Simulation summary

Compound, Space group, Functional, Calculated band gap E_g [eV]
C12H11N3OS, "P-1, #2", r²SCAN+rVV10, 2.43